First-principles data

tetragonal Ir2PtNiAl2 (P4mm), on the lattice of Co2PtNiAl2 by PBEsol (remark: without LO-TO splitting) → ω_max(Γ) 457 1/cm
monoclinic K2YBiSe2S2 (P2/m) by r²SCAN+D3(BJ)-ATM (remark: doubtful: it includes the strain energy of another functional's geometry) → mixing energy relative to K2YBiS4 and K2YBiSe4 in the P2/m structure 5.09 meV/atom
cubic ScPtRhIn (F-43m) by optB88-vdW → formation enthalpy -0.9 eV per atom
Y2Ir2Cu (Immm) by PBEsol+SOC → mean density of states in a window of roughly ±0.2 eV centred on EF 0.640 states/eV per atom
monoclinic Sc2BiS (C2/m) by r2SCAN → atomic volume 22 A^3/atom
hexagonal CsNdS2 (P63/mmc) by PBEsol+SOC → largest local spin magnetic moment μ_spin 2.866 Bohr magnetons, highest atom-resolved orbital moment mL in absolute value 1.962 Bohr magnetons
trigonal PbCdSnS3 (P3m1), +0.75% biaxial strain in the (0001) plane by HISS (remark: without LO-TO splitting) → ω_max(Γ) 257 1/cm
trigonal ZrHf2S2Se4 (P3m1) by HSE06+D3(BJ) → lowest zone-centre optic mode frequency (negative when imaginary) 23.41 1/cm
Cu2HfSe3 (C2/m) by PBEsol → bulk modulus 56 GPa
monoclinic Ba3Sr2CaF6 (C2/m) by HSE06 → atomic volume 28 A^3/atom
rhombohedral Pb2MgSnTe4 (R3m), -2% biaxial strain in the (11-20) plane by PBEsol → atomic volume 30 A^3/atom
monoclinic MnV2S6 (C2/m) by LDA → net spin moment 0.1 μB/atom